Relaxed structures from a DFT study of these cases:
- the etch step (*Ge)(*GeH)2GeH + Br2(g) → (*GeH)2GeHBr + *GeBr (Br2 breaking the Ge-Ge back bond) on Ge(110), with one H on each top Ge atom
- the etch step Br2(g) → Br (on a further Ge and a further Ge) + Br (on a further H), with the surface's Ge-Ge and Ge-H parted, which frees HBr (the first reaction of Br2 near the Ge-Ge back bond of (*Ge)(*GeH)2GeH) on Ge(110), with one H on each top Ge atom

They can include metastable forms, forms that only their symmetry keeps from distorting, and reference structures, such as a clean host or a free molecule. Many lattices were held, and may come from another functional. Learned potentials proposed many of the starting structures, and made any amorphous part.

A slab (2 Br, 60 Ge and 24 H atoms), relaxed in r2SCAN+rVV10 with the first 24 atoms held:
86
Lattice="11.9997 0 0 0 11.3135 0 0 0 27.5" pbc="T T F"
H 2 0.518 6
H 6 0.518 6
H 10 0.518 6
H 0 3.724 6
H 4 3.724 6
H 8 3.724 6
H 2 6.175 6
H 6 6.175 6
H 10 6.175 6
H 0 9.381 6
H 4 9.381 6
H 8 9.381 6
Ge 2 1.414 7.253
Ge 6 1.414 7.253
Ge 10 1.414 7.253
Ge 0 2.828 7.253
Ge 4 2.828 7.253
Ge 8 2.828 7.253
Ge 2 7.071 7.253
Ge 6 7.071 7.253
Ge 10 7.071 7.253
Ge 0 8.485 7.253
Ge 4 8.485 7.253
Ge 8 8.485 7.253
Ge 2 0 9.238
Ge 6 0 9.239
Ge 9.996 0 9.237
Ge 0.002 4.245 9.235
Ge 4.001 4.244 9.236
Ge 8.003 4.244 9.237
Ge 2.002 5.658 9.238
Ge 6.002 5.656 9.238
Ge 10.002 5.658 9.239
Ge 4 9.901 9.234
Ge 7.998 9.899 9.237
Ge 11.998 9.902 9.236
Ge 1.999 1.411 11.235
Ge 6 1.409 11.237
Ge 9.997 1.408 11.235
Ge 4.002 2.828 11.231
Ge 7.999 2.829 11.232
Ge 11.997 2.827 11.229
Ge 2 7.067 11.236
Ge 6.003 7.065 11.236
Ge 10.002 7.069 11.236
Ge 0.001 8.488 11.232
Ge 4.003 8.482 11.229
Ge 8.001 8.487 11.235
Ge 1.993 0.005 13.239
Ge 6.009 0.01 13.244
Ge 9.999 0.001 13.237
Ge 4.005 4.234 13.235
Ge 8.004 4.238 13.231
Ge 11.997 4.23 13.232
Ge 1.999 5.642 13.224
Ge 6.004 5.653 13.234
Ge 10.002 5.655 13.233
Ge 4.002 9.919 13.217
Ge 7.999 9.896 13.239
Ge 11.998 9.894 13.235
Ge 3.985 8.419 15.146
Ge 2.013 1.426 15.222
Ge 6.013 1.43 15.223
Ge 10.004 1.427 15.217
Ge 0.009 2.806 15.215
Ge 4.014 2.811 15.215
Ge 8.008 2.819 15.213
Ge 1.97 7.058 15.211
Ge 6.011 7.078 15.219
Ge 9.989 7.08 15.215
Ge 7.999 8.48 15.227
Ge 11.988 8.466 15.215
H 3.93 9.367 16.441
H 2.02 0.513 16.474
H 6.017 0.527 16.47
H 10.004 0.514 16.465
H 0.007 3.72 16.465
H 4.008 3.722 16.467
H 8.01 3.728 16.466
H 1.995 6.167 16.475
H 5.981 6.173 16.473
H 9.995 6.172 16.469
H 0.003 9.366 16.474
H 8.006 9.375 16.487
Br 4.99 9.557 18.11
Br 6.191 10.023 20.111

A slab (2 Br, 60 Ge and 24 H atoms), relaxed in r2SCAN+rVV10 with the first 24 atoms held:
86
Lattice="11.9997 0 0 0 11.3135 0 0 0 27.5" pbc="T T F"
H 2 0.518 6
H 6 0.518 6
H 10 0.518 6
H 0 3.724 6
H 4 3.724 6
H 8 3.724 6
H 2 6.175 6
H 6 6.175 6
H 10 6.175 6
H 0 9.381 6
H 4 9.381 6
H 8 9.381 6
Ge 2 1.414 7.253
Ge 6 1.414 7.253
Ge 10 1.414 7.253
Ge 0 2.828 7.253
Ge 4 2.828 7.253
Ge 8 2.828 7.253
Ge 2 7.071 7.253
Ge 6 7.071 7.253
Ge 10 7.071 7.253
Ge 0 8.485 7.253
Ge 4 8.485 7.253
Ge 8 8.485 7.253
Ge 5.993 0 9.237
Ge 0.005 4.243 9.236
Ge 3.997 4.245 9.237
Ge 7.997 4.246 9.235
Ge 2.001 5.659 9.236
Ge 5.997 5.657 9.243
Ge 10.001 5.654 9.235
Ge 0.001 9.9 9.232
Ge 7.994 9.901 9.233
Ge 2.002 11.311 9.238
Ge 9.999 11.312 9.234
Ge 3.998 9.892 9.253
Ge 2.008 1.399 11.24
Ge 5.989 1.407 11.235
Ge 10.006 1.427 11.215
Ge 0.012 2.833 11.234
Ge 3.995 2.831 11.233
Ge 7.995 2.821 11.222
Ge 2.002 7.064 11.233
Ge 5.988 7.076 11.244
Ge 10.001 7.067 11.227
Ge 0.003 8.484 11.223
Ge 7.999 8.48 11.222
Ge 3.991 8.489 11.271
Ge 5.971 0.002 13.233
Ge 10.013 0.016 13.198
Ge 7.999 4.213 13.236
Ge 11.996 4.251 13.229
Ge 5.952 5.6 13.207
Ge 1.993 5.68 13.245
Ge 9.989 5.65 13.217
Ge 0.004 9.919 13.197
Ge 7.995 9.944 13.176
Ge 2.034 11.298 13.245
Ge 3.949 4.202 13.267
Ge 4.038 9.816 13.341
Ge 1.969 1.427 15.221
Ge 5.998 1.401 15.221
Ge 10.013 1.406 15.191
Ge 8.005 2.767 15.211
Ge 11.986 2.827 15.199
Ge 10.041 7.103 15.168
Ge 1.998 7.156 15.189
Ge 11.988 8.497 15.158
Ge 8.109 8.556 15.154
Ge 3.992 2.781 15.256
Ge 6.551 6.734 15.29
Ge 3.41 9.1 15.654
H 7.199 5.654 16.189
H 10.027 0.488 16.437
H 11.945 9.395 16.42
H 1.906 0.545 16.487
H 6.011 0.479 16.453
H 8.038 3.637 16.489
H 4.006 3.717 16.49
H 11.971 3.725 16.459
H 9.993 6.239 16.451
H 1.896 6.275 16.46
H 8.02 9.374 16.46
Br 5.023 7.51 17
H 3.58 10.341 17.45
Br 3.887 11.037 18.732

A slab (2 Br, 60 Ge and 24 H atoms), relaxed in r2SCAN+rVV10 with the first 24 atoms held:
86
Lattice="11.9997 0 0 0 11.3135 0 0 0 27.5" pbc="T T F"
H 2 0.518 6
H 6 0.518 6
H 10 0.518 6
H 0 3.724 6
H 4 3.724 6
H 8 3.724 6
H 2 6.175 6
H 6 6.175 6
H 10 6.175 6
H 0 9.381 6
H 4 9.381 6
H 8 9.381 6
Ge 2 1.414 7.253
Ge 6 1.414 7.253
Ge 10 1.414 7.253
Ge 0 2.828 7.253
Ge 4 2.828 7.253
Ge 8 2.828 7.253
Ge 2 7.071 7.253
Ge 6 7.071 7.253
Ge 10 7.071 7.253
Ge 0 8.485 7.253
Ge 4 8.485 7.253
Ge 8 8.485 7.253
Ge 1.999 0 9.238
Ge 10 0.001 9.238
Ge 3.998 4.245 9.236
Ge 7.996 4.243 9.237
Ge 11.997 4.244 9.236
Ge 1.997 5.657 9.238
Ge 5.998 5.658 9.24
Ge 9.997 5.657 9.238
Ge -0.001 9.9 9.238
Ge 3.997 9.899 9.236
Ge 8.002 9.9 9.236
Ge 6 11.31 9.234
Ge 2.001 1.411 11.235
Ge 6.002 1.414 11.227
Ge 10.002 1.41 11.238
Ge 0.002 2.83 11.232
Ge 4.001 2.83 11.231
Ge 8.003 2.83 11.236
Ge 1.996 7.069 11.234
Ge 6 7.068 11.239
Ge 9.999 7.065 11.236
Ge 3.998 8.485 11.233
Ge 8 8.486 11.232
Ge 11.996 8.488 11.236
Ge 9.999 0 13.238
Ge 0.004 4.235 13.236
Ge 8.001 4.243 13.235
Ge 4.002 4.253 13.223
Ge 1.997 5.664 13.237
Ge 6.005 5.668 13.247
Ge 10.007 5.654 13.235
Ge 3.994 9.888 13.239
Ge 8.007 9.887 13.239
Ge 11.998 9.894 13.241
Ge 1.999 11.312 13.234
Ge 6 11.292 13.211
Ge 5.991 1.474 15.131
Ge 1.993 1.42 15.217
Ge 9.999 1.416 15.227
Ge 3.976 2.827 15.207
Ge 8.011 2.817 15.223
Ge 11.995 2.811 15.22
Ge 2.008 7.087 15.22
Ge 6.01 7.092 15.231
Ge 10.009 7.075 15.215
Ge 0.004 8.468 15.223
Ge 4.007 8.475 15.228
Ge 8.017 8.468 15.224
H 5.948 0.51 16.403
H 2.012 0.519 16.476
H 9.993 0.511 16.482
H 0 3.717 16.475
H 4.013 3.72 16.47
H 7.973 3.714 16.484
H 2.006 6.172 16.47
H 6.005 6.177 16.48
H 10.009 6.164 16.468
H -0.001 9.376 16.477
H 3.999 9.391 16.475
H 8.041 9.377 16.472
Br 6.337 11.175 18.177
Br 6.768 10.172 20.301

A slab (2 Br, 60 Ge and 24 H atoms), relaxed in r2SCAN+rVV10 with the first 24 atoms held:
86
Lattice="11.9997 0 0 0 11.3135 0 0 0 27.5" pbc="T T F"
H 2 0.518 6
H 6 0.518 6
H 10 0.518 6
H 0 3.724 6
H 4 3.724 6
H 8 3.724 6
H 2 6.175 6
H 6 6.175 6
H 10 6.175 6
H 0 9.381 6
H 4 9.381 6
H 8 9.381 6
Ge 2 1.414 7.253
Ge 6 1.414 7.253
Ge 10 1.414 7.253
Ge 0 2.828 7.253
Ge 4 2.828 7.253
Ge 8 2.828 7.253
Ge 2 7.071 7.253
Ge 6 7.071 7.253
Ge 10 7.071 7.253
Ge 0 8.485 7.253
Ge 4 8.485 7.253
Ge 8 8.485 7.253
Ge 6.001 0.001 9.238
Ge 10.002 0 9.238
Ge -0.001 4.245 9.234
Ge 3.999 4.245 9.236
Ge 7.998 4.243 9.237
Ge 1.999 5.658 9.239
Ge 6 5.657 9.237
Ge 9.997 5.657 9.238
Ge 0.002 9.899 9.238
Ge 4.002 9.901 9.236
Ge 8.001 9.903 9.234
Ge 2.001 11.311 9.233
Ge 2.003 1.415 11.225
Ge 6.001 1.409 11.238
Ge 10.002 1.41 11.235
Ge 0.001 2.829 11.228
Ge 4.004 2.831 11.234
Ge 8.002 2.828 11.233
Ge 2.003 7.068 11.237
Ge 6.002 7.067 11.234
Ge 9.995 7.072 11.231
Ge -0.001 8.483 11.233
Ge 4.003 8.486 11.232
Ge 7.998 8.491 11.23
Ge 5.999 0 13.238
Ge 10.002 0.001 13.236
Ge 4.006 4.236 13.238
Ge 8.003 4.236 13.234
Ge 11.999 4.255 13.215
Ge 2.008 5.657 13.236
Ge 6.006 5.654 13.232
Ge 9.997 5.665 13.232
Ge 4.01 9.885 13.24
Ge 8.001 9.898 13.234
Ge 11.996 9.888 13.238
Ge 2.002 11.291 13.21
Ge 1.98 1.474 15.137
Ge 5.998 1.411 15.226
Ge 9.991 1.427 15.218
Ge 4.009 2.811 15.227
Ge 7.988 2.81 15.215
Ge 11.97 2.839 15.202
Ge 2.012 7.079 15.22
Ge 6.014 7.075 15.215
Ge 10.013 7.087 15.216
Ge 0.017 8.472 15.226
Ge 4.015 8.46 15.222
Ge 8.011 8.47 15.213
H 1.884 0.513 16.42
H 6.007 0.506 16.471
H 10.01 0.528 16.479
H 0.004 3.729 16.467
H 3.98 3.714 16.481
H 7.99 3.717 16.471
H 2.006 6.167 16.471
H 6.021 6.166 16.468
H 10.004 6.175 16.468
H 0.024 9.381 16.48
H 4.021 9.366 16.473
H 8.017 9.381 16.465
Br 2.903 0.272 18.075
Br 4.037 11.015 20.095

A slab (2 Br, 60 Ge and 24 H atoms), relaxed in r2SCAN+rVV10 with the first 24 atoms held:
86
Lattice="11.9997 0 0 0 11.3135 0 0 0 27.5" pbc="T T F"
H 2 0.518 6
H 6 0.518 6
H 10 0.518 6
H 0 3.724 6
H 4 3.724 6
H 8 3.724 6
H 2 6.175 6
H 6 6.175 6
H 10 6.175 6
H 0 9.381 6
H 4 9.381 6
H 8 9.381 6
Ge 2 1.414 7.253
Ge 6 1.414 7.253
Ge 10 1.414 7.253
Ge 0 2.828 7.253
Ge 4 2.828 7.253
Ge 8 2.828 7.253
Ge 2 7.071 7.253
Ge 6 7.071 7.253
Ge 10 7.071 7.253
Ge 0 8.485 7.253
Ge 4 8.485 7.253
Ge 8 8.485 7.253
Ge 2 0.001 9.238
Ge 10.001 0.001 9.238
Ge -0.001 4.245 9.236
Ge 3.999 4.245 9.236
Ge 7.999 4.245 9.236
Ge 1.999 5.657 9.238
Ge 5.999 5.657 9.238
Ge 10 5.657 9.238
Ge 0.001 9.901 9.236
Ge 3.999 9.901 9.237
Ge 8.002 9.901 9.236
Ge 6.001 11.311 9.233
Ge 2 1.41 11.237
Ge 6.002 1.415 11.225
Ge 10.003 1.411 11.236
Ge 0.002 2.831 11.233
Ge 4 2.829 11.231
Ge 8.004 2.831 11.233
Ge 1.998 7.067 11.235
Ge 6.001 7.067 11.236
Ge 10.003 7.067 11.235
Ge 0.001 8.488 11.232
Ge 3.999 8.483 11.232
Ge 8.003 8.484 11.23
Ge 10.001 0 13.234
Ge 0.002 4.237 13.238
Ge 4 4.242 13.229
Ge 8.006 4.237 13.236
Ge 1.999 5.659 13.237
Ge 6.005 5.653 13.234
Ge 10.003 5.658 13.237
Ge 0.001 9.894 13.237
Ge 3.996 9.888 13.237
Ge 8.007 9.89 13.233
Ge 2.001 11.312 13.236
Ge 6.001 11.293 13.205
Ge 6.001 1.453 15.146
Ge 1.999 1.418 15.222
Ge 10.004 1.415 15.224
Ge 0 2.809 15.22
Ge 3.989 2.816 15.212
Ge 8.013 2.811 15.222
Ge 2.003 7.084 15.22
Ge 6.005 7.082 15.213
Ge 10 7.086 15.218
Ge 0.002 8.469 15.218
Ge 4.007 8.469 15.224
Ge 8 8.474 15.22
H 5.994 0.44 16.375
H 2.015 0.513 16.478
H 10.003 0.499 16.471
H 0.003 3.713 16.477
H 4.021 3.721 16.466
H 7.976 3.714 16.476
H 1.999 6.177 16.476
H 6.009 6.171 16.465
H 9.998 6.18 16.474
H 0.003 9.378 16.471
H 4.018 9.382 16.475
H 7.994 9.387 16.469
Br 6.123 0.753 18.369
Br 6.258 0.889 20.736

A slab (2 Br, 60 Ge and 24 H atoms), relaxed in r2SCAN+rVV10 with the first 24 atoms held:
86
Lattice="11.9997 0 0 0 11.3135 0 0 0 27.5" pbc="T T F"
H 2 0.518 6
H 6 0.518 6
H 10 0.518 6
H 0 3.724 6
H 4 3.724 6
H 8 3.724 6
H 2 6.175 6
H 6 6.175 6
H 10 6.175 6
H 0 9.381 6
H 4 9.381 6
H 8 9.381 6
Ge 2 1.414 7.253
Ge 6 1.414 7.253
Ge 10 1.414 7.253
Ge 0 2.828 7.253
Ge 4 2.828 7.253
Ge 8 2.828 7.253
Ge 2 7.071 7.253
Ge 6 7.071 7.253
Ge 10 7.071 7.253
Ge 0 8.485 7.253
Ge 4 8.485 7.253
Ge 8 8.485 7.253
Ge 2 0.001 9.238
Ge 10.001 0 9.238
Ge 3.997 4.245 9.237
Ge 7.997 4.244 9.235
Ge 11.997 4.245 9.237
Ge 1.997 5.658 9.238
Ge 5.997 5.657 9.238
Ge 9.997 5.657 9.238
Ge 0.001 9.901 9.236
Ge 4 9.901 9.235
Ge 8.001 9.901 9.236
Ge 6 11.312 9.235
Ge 2.001 1.412 11.235
Ge 6 1.409 11.23
Ge 10 1.41 11.235
Ge 0 2.829 11.233
Ge 4.001 2.829 11.232
Ge 7.999 2.827 11.226
Ge 2 7.069 11.236
Ge 5.999 7.067 11.236
Ge 10 7.067 11.236
Ge 0 8.485 11.232
Ge 4 8.487 11.233
Ge 8 8.485 11.231
Ge 6.001 0.002 13.227
Ge 0 4.238 13.235
Ge 4.002 4.237 13.235
Ge 7.999 4.232 13.227
Ge 2.001 5.655 13.234
Ge 6.002 5.653 13.234
Ge 9.998 5.652 13.233
Ge 0 9.895 13.233
Ge 4.003 9.897 13.234
Ge 7.998 9.895 13.232
Ge 2.002 11.312 13.233
Ge 9.999 11.31 13.234
Ge 2.003 1.423 15.216
Ge 6.006 1.418 15.209
Ge 10.001 1.423 15.215
Ge 0.001 2.809 15.214
Ge 4.007 2.804 15.212
Ge 8.003 2.81 15.211
Ge 2 7.083 15.214
Ge 6 7.079 15.217
Ge 9.999 7.08 15.213
Ge 4.001 8.47 15.214
Ge 7.999 8.468 15.213
Ge 11.998 8.469 15.213
H 6.003 0.488 16.438
H 8.006 3.739 16.448
H 2.005 0.517 16.473
H 9.999 0.515 16.473
H 4.007 3.714 16.471
H 11.995 3.71 16.475
H 2.003 6.176 16.471
H 5.998 6.171 16.473
H 10.003 6.178 16.472
H 3.998 9.372 16.474
H 8.001 9.375 16.471
H 11.998 9.373 16.471
Br 5.99 2.791 18.796
Br 7.892 1.527 18.989

A slab (2 Br, 60 Ge and 24 H atoms), relaxed in r2SCAN+rVV10 with the first 24 atoms held:
86
Lattice="11.9997 0 0 0 11.3135 0 0 0 25" pbc="T T F"
H 2 0.518 6
H 6 0.518 6
H 10 0.518 6
H 0 3.724 6
H 4 3.724 6
H 8 3.724 6
H 2 6.175 6
H 6 6.175 6
H 10 6.175 6
H 0 9.381 6
H 4 9.381 6
H 8 9.381 6
Ge 2 1.414 7.253
Ge 6 1.414 7.253
Ge 10 1.414 7.253
Ge 0 2.828 7.253
Ge 4 2.828 7.253
Ge 8 2.828 7.253
Ge 2 7.071 7.253
Ge 6 7.071 7.253
Ge 10 7.071 7.253
Ge 0 8.485 7.253
Ge 4 8.485 7.253
Ge 8 8.485 7.253
Ge 2 0.013 9.245
Ge 10.001 0.012 9.245
Ge -0.001 4.226 9.232
Ge 1.985 5.644 9.228
Ge 5.999 5.649 9.226
Ge 10.015 5.643 9.227
Ge 0 9.91 9.239
Ge 3.992 9.904 9.229
Ge 8.01 9.904 9.228
Ge 6.001 0.001 9.25
Ge 4 4.242 9.253
Ge 7.998 4.241 9.252
Ge 2.001 1.432 11.242
Ge 6.002 1.45 11.248
Ge 9.999 1.431 11.242
Ge 0 2.844 11.248
Ge 1.955 7.045 11.224
Ge 10.046 7.043 11.223
Ge 6.001 7.074 11.201
Ge 3.957 8.428 11.168
Ge 8.046 8.428 11.167
Ge 3.994 2.851 11.28
Ge 8.009 2.853 11.282
Ge 0 8.533 11.259
Ge 5.999 11.04 12.989
Ge 1.988 5.659 13.242
Ge 6 5.716 13.218
Ge 10.014 5.661 13.244
Ge 3.917 9.805 13.156
Ge 8.081 9.805 13.156
Ge 2.04 0.061 13.26
Ge 9.959 0.06 13.261
Ge 0 4.222 13.269
Ge 4.021 4.282 13.278
Ge 7.98 4.284 13.28
Ge 0 9.988 13.263
Ge 0.004 2.772 15.245
Ge 1.972 7.111 15.205
Ge 5.999 7.138 15.192
Ge 10.029 7.113 15.206
Ge 0.002 8.528 15.205
Ge 3.978 8.478 15.194
Ge 8.022 8.476 15.193
Br 6.008 0.377 15.282
Ge 2.104 1.476 15.274
Ge 9.905 1.475 15.276
Ge 3.866 3.208 15.484
Ge 8.142 3.206 15.485
H 3.142 4.311 16.304
H 8.866 4.311 16.304
H 5.997 6.221 16.43
H 3.94 9.427 16.413
H 8.059 9.423 16.412
H 2.095 0.533 16.502
H 9.912 0.531 16.504
H 0.004 3.715 16.475
H 1.923 6.246 16.484
H 10.079 6.246 16.484
H 0.003 9.403 16.482
Ge 6.004 2.949 16.736
H 6.003 1.716 17.646
Br 6.004 4.59 18.448
